Calculated properties

Calculations on the F(O) defect in polar orthorhombic HfO₂ in Pca2₁ with r²SCAN yield a metastable (+1/0) thermodynamic transition level above the valence band edge of 4.79 eV and a metastable (0/-1) thermodynamic transition level above the valence band edge of 4.61 eV.